DFT results

PET-MAD-S 1.6+D3(BJ) (machine-learned potential) predicts that Hf2Ba2N3F3 in P-4m2, tetragonal has a minimum optical phonon frequency ω_min at the Γ point (imaginary modes negative) of 79.51 cm^-1.
PBEsol gives ZrHfCa2O6 in P4/mmm, tetragonal a minimum optical phonon frequency ω_min at the Γ point (imaginary modes negative) of -174.4 cm^-1, an average ε_∞ of 4.608, a directionally averaged long-wavelength refractive index of 2.147 and a birefringence (n_e − n_o) of 0.000.
revPBE predicts that dhcp aluminum has a minimum optical phonon frequency ω_min at the Γ point (imaginary modes negative) of 81.38 cm^-1.
SevenNet-l3i5 (machine-learned potential) gives Sc2CaHfO6 in R3 a minimum optical phonon frequency ω_min at the Γ point (imaginary modes negative) of 150.1 cm^-1.
PET-OMat-S (machine-learned potential) predicts that AlInSb2 in P3m1, trigonal (fixed InGaSb2 cell) has a minimum optical phonon frequency ω_min at the Γ point (imaginary modes negative) of 37.04 cm^-1.
PBE+D3(BJ) gives indium monotelluride in P6_3/mmc, hexagonal (-1.2% equibiaxial strain in (0001)) a minimum optical phonon frequency ω_min at the Γ point (imaginary modes negative) of 17.57 cm^-1.
PBEsol predicts that NaInO2 in R-3m has a minimum optical phonon frequency ω_min at the Γ point (imaginary modes negative) of -113.8 cm^-1.
PET-OMat-S (machine-learned potential) predicts that tetragonal rutile tin dioxide has a minimum optical phonon frequency ω_min at the Γ point (imaginary modes negative) of 19.33 cm^-1.